Simulation summary

RbLaTa2O7 (P4/mmm), +3% (110) biaxial strain, out-of-plane dimension fixed; PBEsol; energy difference ΔE with respect to the unstrained lattice: 13.55 meV atom⁻¹; average in-plane stress (tensile positive): 4.709 GPa